DFT results

ordered Zn1.5Cd0.5GaNO2 [No. 1]
functional: hybrid DFT (HSE06)
mixing energy relative to Zn2GaNO2 and Cd2GaNO2 in the Cmc21 structure: 9.192 meV atom⁻¹